Calculated properties

[HSE06] wurtzite gallium monoarsenide (space group P6_3mc, hexagonal), Hf replacing Ga (Hf(Ga)), 4.17% Hf doping: calculated maximum bandgap in the neighbourhood of the Fermi energy = 1.398 eV, calculated HOMO-LUMO gap = 0.000 eV [expt.: undoped GaAs (phase not stated): band gap = 1.43 eV (E0 gap)]
[r2SCAN] FeGa3 (space group P42/mnm), Mg substituting for Ga (3-fold site), 1 in 24 (remark: doubtful): calculated maximum bandgap in the neighbourhood of the Fermi energy = 0.298 eV, calculated HOMO-LUMO gap = 0.298 eV
[HSE06] rhombohedral PbCd5Se6 (space group R3, rhombohedral), neutral Se vacancy (V(Se)) (site 3 of 4), 24-atom host supercell: calculated maximum bandgap in the neighbourhood of the Fermi energy = 1.320 eV, calculated HOMO-LUMO gap = 1.320 eV
[r2SCAN] rhombohedral K2InBiBr6 (space group R3, rhombohedral): calculated maximum bandgap in the neighbourhood of the Fermi energy = 2.097 eV, calculated HOMO-LUMO gap = 2.097 eV
[r2SCAN+D4] Mg2Zn5CdSe8 (space group P1), close pair: calculated maximum bandgap in the neighbourhood of the Fermi energy = 2.071 eV, calculated HOMO-LUMO gap = 2.071 eV
[HSE06] monoclinic MgCd2Zn3S6 (space group Cm, monoclinic), neutral Zn vacancy (V(Zn)) (site 1 of 3), 36-atom host supercell: calculated maximum bandgap in the neighbourhood of the Fermi energy = 2.517 eV, calculated HOMO-LUMO gap = 0.000 eV, net magnetic moment of the simulation cell (spin only) = 2 Bohr magnetons, maximum local spin moment = 0.335 Bohr magnetons
[HSE06] Cd2Zn3S5 (space group C2), In substituting for Zn (site 2 of 2), 1 in 9: calculated maximum bandgap in the neighbourhood of the Fermi energy = 2.314 eV, calculated HOMO-LUMO gap = 0.000 eV
[HSE06] orthorhombic MgZrNi2Bi2 (space group Fdd2, orthorhombic): calculated maximum bandgap in the neighbourhood of the Fermi energy = 0.320 eV, calculated HOMO-LUMO gap = 0.320 eV
[PBEsol0] monoclinic Ge6SSeTe4 (space group Pm, monoclinic), neutral Se self-interstitial (Se(i)), 24-atom host supercell: calculated maximum bandgap in the neighbourhood of the Fermi energy = 0.672 eV, calculated HOMO-LUMO gap = 0.672 eV
[HSE06] zirconium(II) iodide, Br replacing I (Br(I)) (site 1 of 2) in a sheet, 1 out of 24: calculated maximum bandgap in the neighbourhood of the Fermi energy = 0.874 eV, calculated HOMO-LUMO gap = 0.874 eV
[DD-r2SCANH] Ca8N4Se (space group I-4m2), neutral Ca interstitial, 26-atom cell: calculated maximum bandgap in the neighbourhood of the Fermi energy = 0.386 eV
[TPSS] rhombohedral ScIn3N4 (space group R3m, rhombohedral): calculated maximum bandgap in the neighbourhood of the Fermi energy = 0.332 eV, calculated HOMO-LUMO gap = 0.332 eV
[rev-vdW-DF2] monoclinic Cd2Zn2Se3Te (space group C2, monoclinic): calculated maximum bandgap in the neighbourhood of the Fermi energy = 0.665 eV, calculated HOMO-LUMO gap = 0.665 eV
[DD-PBE0] monoclinic Mg2Al3GaO8 (space group Cm, monoclinic), neutral O vacancy (V(O)) (site 6 of 6), 56-atom host supercell: calculated maximum bandgap in the neighbourhood of the Fermi energy = 4.830 eV, calculated HOMO-LUMO gap = 4.830 eV
[HSE06] monoclinic Cd4Hg2Se3Te3 (space group Pm, monoclinic): calculated maximum bandgap in the neighbourhood of the Fermi energy = 0.603 eV, calculated HOMO-LUMO gap = 0.603 eV
[DSH] ilmenite-type CuVO3 (space group R-3): calculated maximum bandgap in the neighbourhood of the Fermi energy = 1.639 eV, calculated HOMO-LUMO gap = 1.639 eV
[rVV10] HgAlSCl (space group P3m1), Ag substituting for Hg, 1 in 9: calculated maximum bandgap in the neighbourhood of the Fermi energy = 0.840 eV, calculated HOMO-LUMO gap = 0.000 eV
[HSE06] rhombohedral Mg3InAlO6 (space group R3m, rhombohedral): calculated maximum bandgap in the neighbourhood of the Fermi energy = 4.306 eV, calculated HOMO-LUMO gap = 4.306 eV
[PBEsol] triclinic CdZn7S6Se2 (space group P1, triclinic), neutral S vacancy (V(S)) (site 1 of 6), 32-atom host supercell: calculated maximum bandgap in the neighbourhood of the Fermi energy = 1.602 eV, calculated HOMO-LUMO gap = 1.602 eV
[HSE06] tetragonal MgHgSn2P4 (space group I-4, tetragonal): calculated maximum bandgap in the neighbourhood of the Fermi energy = 1.320 eV, calculated HOMO-LUMO gap = 1.320 eV
[HSE06] fergusonite lutetium orthoniobate (space group C2/c, monoclinic), Se replacing O (Se(O)) (3-fold site), 1 out of 16: calculated maximum bandgap in the neighbourhood of the Fermi energy = 3.413 eV, calculated HOMO-LUMO gap = 3.413 eV
[HISS] Cs2ZnPo2 (space group C2/c), Al substituting for Zn, 1 in 6: calculated maximum bandgap in the neighbourhood of the Fermi energy = 2.023 eV, calculated HOMO-LUMO gap = 0.000 eV
[LDA] wurtzite magnesium selenide: calculated maximum bandgap in the neighbourhood of the Fermi energy = 2.417 eV, calculated HOMO-LUMO gap = 2.417 eV [expt.: MgSe (zincblende, F-43m): band gap = 4.0 eV]
[PBEsol] rhombohedral La2PoH4 (space group R-3m, rhombohedral), neutral H vacancy (V(H)) (6-fold site), 49-atom host supercell: calculated maximum bandgap in the neighbourhood of the Fermi energy = 0.953 eV, calculated HOMO-LUMO gap = 0.270 eV